Relaxed structures from a DFT study of interstitial Ga near the interface of amorphous Al2O3 on amorphous InGaZn4O7

They can include metastable forms and reference structures, such as a clean host or a free molecule. Learned potentials proposed many of the starting structures, and made any amorphous part.

A periodic cell (Al104Ga23In22O310Zn88, charge +3), relaxed in HSE06:
547
Lattice="11 11 0 -11 11 0 0 0 25.5228" pbc="T T T"
Al 3.606 12.336 0.031
Zn 3.544 15.395 0.036
Zn 0.532 1.36 0.122
O -2.473 7.725 0.143
O -5.423 14.977 0.11
Zn -0.608 18.87 0.093
Zn 0.56 12.364 0.169
O 5.511 14.91 0.172
O -2.543 18.616 0.223
Al -0.317 4.593 0.342
Zn -0.511 7.889 0.345
Zn -5.909 8.598 0.347
Al -0.363 15.596 0.337
Zn 2.212 7 0.395
Zn 5.076 8.608 0.372
Ga -4.353 11.494 0.423
Ga 6.633 11.47 0.486
In -3.703 16.654 0.47
Zn 2.167 18.028 0.476
In -3.469 5.785 0.637
O -3.996 9.731 0.559
O 6.971 9.686 0.561
O -7.773 8.878 0.757
O 3.206 8.851 0.769
O 3.023 5.619 1.408
O 6.032 7.115 1.446
O -5.004 7.168 1.434
Zn 8.579 13.302 1.392
Zn -2.416 13.354 1.362
O 2.94 16.574 1.436
O -7.097 12.829 1.606
O 3.938 12.854 1.69
O -0.581 1.622 1.77
O -0.594 12.618 1.825
O -4.173 12.394 2.043
O -3.263 15.089 2.006
O -3.255 3.994 2.057
O -0.136 4.505 2.135
O 0.907 7.596 2.098
In -3.237 8.419 2.063
In 7.75 8.425 2.076
O 6.841 12.339 2.087
In -5.425 14.14 2.181
O -0.232 15.522 2.156
O 1.05 18.593 2.155
In 5.685 14.179 2.27
Zn 4.428 17.463 2.368
Zn 4.464 6.47 2.458
Zn 1.402 5.694 2.585
O -2.281 6.609 2.569
Zn 2.393 8.914 2.605
Zn -8.449 8.981 2.631
Zn -0.334 10.914 2.701
Zn 10.788 10.986 2.72
Zn 1.367 16.694 2.665
O 9.518 9.523 2.79
O -1.485 9.392 2.91
O -9.325 10.679 3.01
O 1.639 10.704 3.02
Ga -7.951 11.974 3.024
Zn 0.335 2.803 3.128
Ga 3.052 11.973 3.054
Zn 0.352 13.783 3.19
O -6.176 15.763 3.318
O 4.791 15.827 3.329
O -2.161 17.871 3.28
Zn -0.36 19.009 3.373
Zn -0.529 7.693 3.474
In -2.039 4.815 3.611
O 3.794 7.902 3.622
O -4.057 9.504 3.604
O 6.989 9.495 3.644
Zn -4.838 11.352 3.561
In -1.975 15.724 3.574
O -7.244 7.795 3.677
O -6.706 10.756 3.657
O 2.135 2.43 3.771
Zn 6.231 11.623 3.83
O 2.166 13.436 3.83
O 4.35 10.986 3.853
O -5.939 13.264 4.148
O 5.551 13.523 4.348
Zn -5.677 8.716 4.421
O 1.997 5.458 4.465
Zn 5.37 8.726 4.51
Ga 8.678 10.161 4.454
Ga -2.394 10.044 4.554
O 1.806 16.42 4.57
O -0.773 3.391 4.714
In 3.395 3.785 4.738
O 10.312 11.227 4.727
In 3.364 14.87 4.723
Zn -5.223 5.595 4.808
O -0.793 11.183 4.757
O -0.727 14.38 4.76
Zn -5.117 16.348 4.837
O 0.895 8.403 4.856
O -1.026 6.302 5.03
Zn 1.007 10.357 5.007
O -3.512 15.181 4.995
O 0.742 19.312 4.967
Zn 2.596 7.339 5.079
Ga -2.807 18.233 5.057
Zn 2.477 18.295 5.129
O 6.42 7.085 5.196
O -3.491 11.493 5.231
O 7.692 11.526 5.224
O -3.387 4.955 5.263
Zn -10.054 10.3 5.282
O -4.657 7.263 5.52
Zn -6.779 11.245 5.57
In 0.418 4.826 5.747
O -2.133 8.648 5.726
In -4.638 13.521 5.723
O -1.68 16.866 5.698
O -2.04 19.765 5.659
Zn -1.508 1.652 5.849
Zn 4.248 11.287 5.761
Ga -2.871 6.834 5.853
Zn -1.442 12.599 5.939
In 0.335 15.788 6.049
O -5.846 9.628 6.122
O 4.662 15.587 6.12
O 5.333 9.704 6.153
O 2.347 11.112 6.198
O -8.58 11.211 6.172
In 6.45 14.14 6.166
O -6.138 15.286 6.172
In -0.306 7.886 6.538
O 1.944 3.618 6.627
Ga -2.612 15.414 6.705
O -7.731 7.787 6.838
O 3.22 7.782 6.845
O 1.895 14.553 6.771
In -0.396 19.072 6.803
Zn -4.367 10.665 6.87
Zn 6.784 10.896 6.86
O -5.693 12.252 6.932
Zn 1.623 1.704 7.006
O 5.361 12.4 6.996
O -2.907 13.508 6.996
Zn 1.623 12.618 7.081
Zn -5.703 8.026 7.177
O 8.165 13.309 7.16
O 0.628 6.149 7.401
O 0.749 17.38 7.409
Zn 2.475 9.52 7.45
Zn -8.218 9.618 7.483
O 0.75 20.626 7.465
O -0.214 1.607 7.56
O -0.248 12.411 7.577
O -2.228 6.906 7.665
Zn 5.089 8.684 7.741
O 0.577 9.29 7.681
Zn 5.03 5.289 7.815
O -1.076 15.401 7.772
Zn 4.79 16.08 7.995
O -3.945 15.663 8.051
Zn 2.415 6.761 8.247
O 6.365 15.016 8.182
O -1.909 18.452 8.208
Zn 2.471 17.822 8.284
Zn -1.345 2.865 8.474
Ga 2.187 3.885 8.501
O -5.327 6.739 8.53
O -4.124 9.647 8.457
O 5.605 7.013 8.55
O 6.755 9.911 8.565
Zn 4.318 11.999 8.568
Zn -6.684 12.184 8.581
Ga 2.195 14.763 8.614
Zn 0.024 10.803 8.664
Zn -10.846 11.001 8.668
Zn -3.508 17.395 8.739
Zn -3.576 5.63 8.785
O 3.834 10.091 8.774
Zn 6.999 13.311 8.822
Zn -3.874 13.735 8.752
Zn -0.754 13.793 8.836
O -7.046 10.302 8.92
O 2.708 13.009 8.875
O -8.358 13.133 8.86
Zn -0.582 16.973 8.864
O 3.429 5.133 8.985
Zn -0.57 5.715 8.996
In -2.541 8.495 9.081
O 3.228 16.145 9.152
O -2.061 4.486 9.302
O 0.683 4.158 9.492
In 8.296 8.946 9.525
O -1.529 10.206 9.711
O 0.736 14.716 9.719
O 9.704 10.376 9.815
O -5.2 12.759 9.754
O 2.472 7.658 9.922
O 2.454 18.798 9.894
Zn -5.186 10.169 10.047
O 5.704 12.383 9.988
O -2.315 13.31 10.031
O 8.59 13.109 10.106
O 1.224 10.986 10.215
O -0.519 7.19 10.264
Zn 5.774 10.396 10.341
O -9.697 11.041 10.278
O -3.384 7.12 10.378
Zn -5.387 7.263 10.397
Zn 5.527 7.324 10.473
O -0.316 17.779 10.542
O -3.427 18.247 10.529
In 2.865 9.62 10.67
In -8.033 9.676 10.704
Ga -2.4 11.516 10.756
Ga 8.727 11.536 10.986
In -8.793 12.788 10.977
In 2.119 12.753 10.98
Ga -2.521 3.743 11.101
Ga 1.118 7.289 11.082
Zn 3.502 5.193 11.181
O -6.126 8.86 11.245
Ga 1.293 18.286 11.187
O 4.816 8.95 11.276
O 7.45 10.283 11.325
O 6.651 14.938 11.327
Zn 3.558 16.116 11.292
Zn 0.485 4.421 11.439
Zn -0.211 10.027 11.401
O -3.86 10.696 11.389
Ga -5.604 13.513 11.374
Ga 5.436 13.529 11.404
O -4.38 14.941 11.381
O 3.735 14.2 11.481
O -7.28 14.268 11.469
Ga -2.636 14.489 11.484
Zn 0.47 15.484 11.513
Zn -0.04 21.115 11.49
Zn -1.989 7.035 11.743
O -7.364 11.419 11.745
O -1.344 4.974 11.839
O 3.502 11.345 11.776
O -1.45 15.806 11.787
Zn -1.928 17.938 11.769
O -5.98 6.179 11.965
O 4.968 6.203 11.977
O 1.214 8.863 12.022
O -1.082 11.631 12.003
O 1.756 5.816 12.079
O 1.326 19.884 12.081
O 0.776 2.678 12.205
O 1.855 16.782 12.159
O 0.828 13.715 12.305
O 9.896 11.472 12.353
O -1.583 8.793 12.617
O -1.477 19.658 12.632
Zn -4.474 5.311 12.797
Zn -4.531 16.347 12.831
O -2.528 2.632 12.864
Zn -6.21 7.879 12.999
Zn 4.759 7.915 13.029
Zn -3.272 9.709 12.986
O -2.566 13.481 13.033
Zn 7.894 9.578 13.107
O 5.685 12.615 13.092
O -5.364 12.693 13.121
Ga -0.771 2.091 13.245
Ga -0.735 13.018 13.206
Al 4.157 11.53 13.382
Al -6.829 11.563 13.396
O -2.962 6.309 13.581
O -2.945 17.261 13.601
Zn 0.035 8.628 13.688
Zn 0.104 19.587 13.718
Zn -1.3 5.354 13.795
Zn -1.291 16.321 13.83
O 3.03 7.568 13.886
O 3.071 18.562 13.916
Al 2.034 6.102 14.04
O -4.591 8.409 14.082
O 6.408 8.353 14.093
Ga 7.145 13.421 14.116
Zn -6.676 14.288 14.103
Zn 4.354 14.252 14.123
Al 2.101 17.077 14.091
Zn 1.629 2.693 14.178
O 2.737 4.446 14.24
O 0.235 6.715 14.214
Ga -3.947 13.373 14.232
Zn 1.651 13.644 14.206
O 0.278 17.659 14.244
O -6.735 10.018 14.317
O 4.269 9.982 14.313
O 3.271 12.641 14.306
O -7.771 12.667 14.272
O 6.215 15.069 14.336
O 2.771 15.415 14.285
O -0.508 3.766 14.4
O -0.54 14.712 14.41
O -4.788 15.085 14.361
O 0.228 1.33 14.538
O 0.232 12.227 14.475
O -3.781 10.742 14.608
O 7.255 10.665 14.604
O 1.258 9.643 14.859
O 1.28 20.672 14.858
Al -3.404 7.363 14.968
Al 2.878 8.945 14.961
Al -8.101 8.962 14.963
Al -3.403 18.325 14.986
Al -5.179 9.812 15.255
Al 5.829 9.786 15.251
Al -10.61 11.023 15.605
Al 0.376 10.987 15.617
O -1.912 7.826 15.832
O 7.819 12.902 15.771
O -1.929 18.827 15.841
O -3.212 12.903 15.853
O 4.343 5.7 16.006
O 1.819 6.035 15.97
Al 0.183 6.745 16.048
O -1.291 10.425 15.981
O 9.734 10.423 15.964
Al -2.869 11.197 16.029
Al 8.155 11.197 15.998
O 4.36 16.687 16.021
O 1.869 17.028 16.019
Al -0.233 3.787 16.117
Al -0.243 14.761 16.122
Al -5.102 15.792 16.082
Al 5.919 15.797 16.062
Al 0.228 17.711 16.077
Al 2.956 4.462 16.152
O -4.192 6.407 16.19
O 4.617 14.248 16.176
O -6.389 14.251 16.17
Al 2.996 15.42 16.177
O -4.193 17.389 16.212
O 1.499 3.274 16.267
O 1.494 14.254 16.267
O 5.352 11.168 16.546
O -0.876 5.435 16.586
O -7.788 8.446 16.603
O 3.201 8.431 16.6
O -5.657 11.177 16.56
O -0.871 16.421 16.582
O -4.584 8.925 16.681
O 6.402 8.911 16.686
O -3.59 4.181 16.977
Al -1.267 8.965 16.988
O -3.6 15.182 17.005
Al -1.252 19.966 16.975
O 0.342 8.214 17.072
O -10.1 11.544 17.123
O 0.897 11.544 17.114
Al -6.153 12.793 17.134
Al 4.855 12.781 17.12
O 0.353 19.2 17.067
O -1.152 2.898 17.252
O -1.15 13.887 17.275
Al 3.514 6.51 17.402
Al 3.51 17.487 17.409
Al 1.617 2.016 17.546
Al 7.967 13.556 17.53
Al -2.418 5.365 17.553
Al 1.619 13.007 17.559
Al -3.046 13.563 17.578
Al -2.421 16.367 17.554
O 7.748 11.015 17.731
Al -4.576 7.462 17.774
Al 6.429 7.464 17.782
Al 1.931 8.665 17.836
O -3.263 11.015 17.762
Al 1.944 19.66 17.834
O 3.058 4.749 17.926
O -7.716 12.538 17.938
O 3.293 12.536 17.936
O 3.078 15.721 17.948
Al -4.915 10.249 17.98
Al 6.093 10.25 17.968
O 6.182 13.343 18.208
O -4.834 13.354 18.233
O -5.969 6.555 18.423
O 5.032 6.558 18.415
O -3.211 6.604 18.544
O 2.423 7.205 18.62
O -3.208 17.605 18.554
O 2.424 18.198 18.626
O -1.523 9.433 18.678
O -1.513 20.432 18.671
O 2.233 10.041 18.848
O 1.088 2.961 18.932
O -8.772 10.032 18.855
O 1.099 13.95 18.948
Al -0.806 3.077 19.106
O -1.827 4.582 19.106
O -5.035 8.817 19.055
O 5.968 8.824 19.055
O -2.213 12.91 19.119
O 8.79 12.902 19.088
Al -0.797 14.077 19.121
O -1.82 15.587 19.11
Al 8.944 11.143 19.242
Al -7.674 11.349 19.249
O -5.915 11.136 19.312
Al -2.059 11.145 19.253
O 5.094 11.136 19.317
Al 3.333 11.354 19.255
Al 2.494 4.206 19.477
Al 2.522 15.19 19.507
Al -5.278 14.108 19.742
Al 5.751 14.095 19.726
O -4.545 4.693 20.051
O 1.119 5.306 20.066
Al -2.827 5.631 20.148
Al -5.81 5.927 20.064
Al 5.178 5.938 20.056
O 0.726 8.419 20.136
Al -0.999 8.508 20.067
O -7.08 14.113 20.081
O 3.954 14.096 20.106
O -4.556 15.701 20.065
O 1.138 16.3 20.076
Al -2.823 16.636 20.145
Al -0.996 19.518 20.072
O 0.728 19.415 20.158
Al 2.008 6.971 20.32
O 10.666 11.247 20.265
O -0.325 11.254 20.26
Al 2.026 17.965 20.334
Al -9.817 10.153 20.413
Al 1.184 10.15 20.415
O -1.68 7.004 20.464
Al 5.017 8.658 20.539
O -1.687 18.02 20.471
O 3.555 5.588 20.611
Al -5.965 8.635 20.553
O -3.251 10.801 20.561
O 7.761 10.793 20.564
O 3.573 16.564 20.632
Al -4.904 11.341 20.842
Al 6.108 11.337 20.849
O -8.558 11.438 20.79
O 2.441 11.437 20.79
O -0.489 3.022 20.945
O -7.685 8.316 20.978
O 3.297 8.348 20.965
O -0.474 14.029 20.959
O 5.914 13.058 21.149
O -5.144 7.153 21.171
O 5.841 7.174 21.152
O -5.143 13.054 21.154
Al 0.548 4.36 21.406
Al 0.577 15.357 21.42
O -5.709 9.984 21.641
Al -0.27 1.422 21.668
O -1.468 9.188 21.652
O 5.296 9.981 21.651
Al -0.253 12.42 21.667
O -1.468 20.186 21.674
Al -6.822 13.607 21.814
Al 4.263 13.618 21.842
O 2.172 3.754 22.012
O -2.625 5.543 22.021
O 2.189 14.752 22.034
O -2.604 16.534 22.01
O 1.816 6.652 22.122
O 1.834 17.639 22.141
Al -1.971 7.286 22.188
Al -2.602 10.469 22.222
Al 8.383 10.468 22.244
Al -1.972 18.278 22.197
O -10.057 10.084 22.349
O 0.947 10.08 22.355
Al 3.259 5.344 22.465
O -1.762 12.108 22.515
O 9.235 12.092 22.547
Al 3.288 16.317 22.498
Al -8.674 11.315 22.585
Al 2.342 11.325 22.578
Al 2.956 8.073 22.731
Al -8.012 8.041 22.751
O -7.074 12.141 22.788
O 3.958 12.142 22.773
O -6.335 15.061 22.755
O 4.709 15.062 22.819
O 1.048 1.626 22.933
O 1.056 12.62 22.948
O -0.216 4.811 22.956
Al 5.938 7.229 23.011
O -3.373 7.935 22.98
O 7.621 7.905 23.001
O -4.166 11.306 22.995
O 6.83 11.305 23.001
O -0.2 15.803 22.968
O -6.779 6.799 23.149
O 4.189 6.827 23.12
Al -5.021 7.198 23.055
Al -2.048 4.58 23.34
O -0.571 7.49 23.283
O -3.447 14.362 23.342
Al -2.024 15.551 23.305
O -0.572 18.483 23.318
Al -0.399 20.327 23.317
Al -0.392 9.312 23.351
Al -5.944 10.543 23.36
Al 5.049 10.568 23.371
O 7.554 14.371 23.404
O -7.747 9.814 23.463
O 3.248 9.847 23.478
Al -3.102 12.646 23.51
Al 7.887 12.65 23.543
Al 0.823 6.355 23.645
Al 1.635 3.284 23.745
Al 0.86 17.332 23.666
Al 1.636 14.273 23.767
O -2.046 9.937 23.894
O 8.932 9.889 23.92
Al -4.985 15.177 23.86
O 2.268 5.099 24.049
Al 6.033 15.207 23.996
O -5.245 8.85 24.074
O 5.738 8.834 24.08
O 2.269 16.076 24.077
O -4.524 16.843 24.06
O -4.458 5.867 24.191
O 1.939 7.864 24.218
O 1.958 18.828 24.246
Al 7.641 8.843 24.543
Al -3.318 8.876 24.526
O -7.969 13.768 24.724
O 2.996 13.728 24.767
Al -8.886 9.549 24.974
Al 2.111 9.569 24.99
O -5.96 11.405 25.042
O 0.284 20.515 25.034
O 0.41 3.196 25.09
O -1.927 4.733 25.126
O 0.287 9.531 25.071
O 5.032 11.391 25.078
O 0.381 14.191 25.117
O -1.967 15.734 25.093
O -2.987 12.498 25.241
O 8.001 12.448 25.263
O 0.346 6.152 25.418
O -8.866 11.32 25.39
O 0.317 17.15 25.438
Zn 3.546 4.436 25.503
O 2.156 11.314 25.505
Al -7.415 12.326 25.465
